Calculated properties

- gaseous VCl3(NMe2)⁻, triplet, anion of: trichloro(dimethylamido)vanadium: ωB97X-D3(BJ) maximum Cl–V–N valence angle 113 °